When C(Zn) in zincblende zinc monosulfide (F-43m) is calculated with r2SCAN with HSE06 band edges, the highest stable charge state is 2 e.

When Zr diffusion along the Σ5 (210)[001] symmetric tilt grain boundary in fcc Cu is calculated with RPBE (remark: the same calculation in r2SCAN missed its lab check), the activation enthalpy of diffusion in the [001] direction, including any defect formation enthalpy is 1.43 eV and the activation enthalpy of diffusion in the [1-20] direction, including any defect formation enthalpy is 1.70 eV.

We ran r2SCAN ΔSCF on r2SCAN+rVV10 geometries on an N atom (in C6H18N3Zr; bonded to 2 C and Zr) of the adsorbed product of the step O-H* + Zr(NMe2)4 → O-Zr(NMe2)3* + HNMe2 on hydroxylated anatase TiO2 (001) facet with 4.7 singly coordinated OH groups per nm² (surface coverage 0.78 nm⁻²) (remark: not checked against measurements; the real surface's full reconstruction is left out; the product may have lower forms) and found that its N 1s core-level shift relative to N bonded to 2 C and Zr in gas-phase Zr(NMe2)4 is 0.17 eV, its initial-state contribution to the N 1s core-level shift relative to N bonded to 2 C and Zr in gas-phase Zr(NMe2)4 is 1.28 eV and its ΔE_FS, final-state part of the N 1s CLS referenced to N bound to 2 C and Zr in gaseous Zr(N(CH3)2)4 is -1.11 eV.

When an O atom (bonded to 1 In and 2 Ga at 1.90 to 2.08 Å) in In-Ga-O in the amorphous phase (In:Ga at. ratio 1:1) (quenched structure 6, no defects) is calculated with r2SCAN with semicore states (remark: such values missed their lab check; a learned potential made the glass), the C_Q(¹⁷O) is 5.08 MHz.

When an O atom (bonded to 1 Si at 1.57 Å and 1 La at 2.19 Å with an angle of 148°; bonded to the added La; 3.7 Å into the amorphous SiO2 from the electrode's outer plane) at La on Si's site (2.8 Å into the amorphous SiO2 from the electrode's outer plane) in a stack of Ru(0001)/a-SiO2/Ru(0001) MIM structure with 1.1 added oxygen atoms per nm² is calculated with r2SCAN ΔSCF (remark: atoms' shifts narrowly missed their lab check; one small model of the interface; the shift's zero is unsure by a few tenths of an eV), the O 1s BE shift (reference: mean peak position in defect-free amorphous SiO2, 3–5.5 Å from the metal) is -2.07 eV.

We ran HSE06-D3(BJ)//r2SCAN+rVV10 on the reaction Y-O-H* + ZnEt2 → Y-O-ZnEt* + C2H6 (next cycle's ligand exchange; following O-H* + YCp3 → O-Y(C5H5)2* + CpH and then O-Y(C5H5)2* + H2O → O-Y(C5H5)(OH)* + CpH and then O-Y(C5H5)(OH)* + H2O → O-Y(OH)2* + CpH; the grafted Y is bonded to three O and one OH of the surface) on OH-terminated α-cristobalite SiO2(101) with 4.9 OH nm⁻² as single silanols (1.63 nm² supercell) (remark: a surface group had already gained or lost an atom, unlike in the equation; the reference surface relaxed to a lower form; the starting fragment isn't quite the equation's) and found that its slab ε_LUMO referenced to the vacuum level (after the step, any evolved gas removed) is -1.28 eV.

When CH3CH2O on the DMBD-covered Ru(0001) surface (1.3 DMBD nm⁻²) (1.59 nm² cell, dmbd: 2,3-dimethylbutadiene) is calculated with RPBE//rev-vdW-DF2 (remark: the same calculation in rev-vdW-DF2 missed its lab check on clean surfaces; the clean surface's cell may differ in width), the shift in adsorption energy vs. the clean surface (positive if weaker) is 0.20 eV.

When an O vacancy holding one H (charge 0; as H on metal; the missing O was bonded to 2 In and 1 Zn; nearest metals Zn at 1.8 Å, In at 2.2 Å, In at 2.3 Å, Zn at 2.9 Å and Ga at 3.5 Å) in amorphous In-Ga-Zn-O (In:Ga:Zn = 2:1:2) is calculated with hybrid DFT (HSE06) (remark: not checked against measurements; a learned potential made the glass; it may ionize in a larger cell), the relative energy E_rel (zero at the mean of the two neighboring charge states, positive for a never-stable form) is 1.03 eV.

When an O atom (neighbours Ga at 1.84 Å (which has 4 O), Ga at 1.92 Å (4 O), In at 2.18 Å (5 O); 3.68 Å from the defect) at an O vacancy holding one H (charge +1; as H on metal; the missing O was bonded to 1 In and 2 Ga; nearest metals In at 1.6 Å, Ga at 1.9 Å, Ga at 3.2 Å, In at 3.2 Å and Ga at 3.3 Å) in In-Ga-O in the amorphous phase (In:Ga at. ratio 2:1) is calculated with HSE06 on r2SCAN geometries (remark: such values missed their lab check; a learned potential made the glass; includes a lasting rearrangement of the glass), the C_Q(¹⁷O) is 5.33 MHz and the quadrupolar asymmetry is 0.41.

When a Si dangling bond (backed by three O) near the interface of SiO2 on Si0.5Ge0.5(001) strained to Si (3.6 Å into the amorphous SiO2 from interface 2, total charge 0, reaction: Si-Cl + H2O → Si-OH + HCl) is calculated with HSE06 + transition-state theory with a kT/h prefactor (remark: one path at one site in one model; the reactants have a lower arrangement; not checked against measurements), the log10 of the zero-point-energy-corrected forward reaction frequency in Hz (s⁻¹) at 125 °C is -0.9 and the log10 of the zero-point-energy-corrected forward reaction frequency in Hz (s⁻¹) at 400 °C is 5.0.

When the aqueous cleavage of the Si-Cl bond of Si(SiH3)3-Cl (a cluster model of silicon after a halogen's etch) by OH⁻ (2 further explicit waters, etchant at 1 mol/L, direct path with no adduct) is calculated with DLPNO-CCSD(T)/CBS//B3LYP-D4 plus ωB97M-V/SMD solvation (remark: this method missed its lab check; rough, as its top isn't a saddle), the Gibbs free energy of activation ΔG‡ at 25 °C for the greatest climb from the reactants or any previously reached minimum is 37.3 kJ/mol and the decadic logarithm of the Eyring–Polanyi rate per bond in s⁻¹ at 25 °C with etchant at 1 mol dm⁻³ is 6.3.

When Rh thermal ALD on Rh(100) with CpRh(cod) as precursor and O3 as co-reactant (doses: 10 Pa for 2 s then 100 Pa for 10 s, with 5 s purges, cod: 1,5-cyclooctadiene) is calculated with a mean-field microkinetic model on r2SCAN+rVV10//rev-vdW-DF2 (worse than guessing on published processes) (remark: this model missed its lab check; the model has no sink for the precursor's carbon, so any that stays limits growth; saturation is unsure, as dense layers rebuild the surface), the minimum temperature of the ALD window, scanned from 50 to 400 °C is 200 °C.

We ran HSE06 on r2SCAN+rVV10 geometries on monoclinic (P21/c) HfO2 with La on 12.5% of the cation sites and compensating vacancies on 3.12% of the O sites, with the dopants clustered on neighbouring sites (variable-cell relaxation to zero stress, Hf28La4O62 supercell) (remark: not checked against measurements; the polar phase is strongly distorted) and found that its ΔE_HOMO relative to the polar Pca2_1 phase, aligned at the anions is 0.06 eV and its conduction-band-minimum shift from the polar Pca21 phase's value, anion-aligned is -0.27 eV.

When a bilayer of PtSSe (S-Pt-Se from the bottom) on GaS in AbbA AcB stacking (sites lettered from the bottom, anions in capitals, strained to a common lattice) is calculated with optB86b-vdW (remark: not checked against measurements), the electrostatic potential offset between vacuum plateaus (top minus bottom) is 632.9 mV.

We ran rev-vdW-DF2 on a parallel bilayer of GaSe-type AlSe on SnS2 in AbC CaaC stacking (sites lettered from the bottom, anions in capitals, strained to a common lattice) (remark: not checked against measurements; sensitive to the choice of valence shells) and found that its energy relative to AbC AbbA stacking is 76.47 meV per unit cell and its d_int (distance between the layers' facing atomic planes) is 3.762 angstrom.

When the bond scission step CoCl2* → CoCl* + Cl* on the Al/Co-terminated (110) facet of CoAl decorated with Al adatoms at 14.3 nm⁻² (surface cell area 0.91 nm²) is calculated with RPBE//rev-vdW-DF2 (remark: the surface itself rearranges; an adsorbed state may be short-lived), the reverse activation barrier from the separately adsorbed products is 0.40 eV.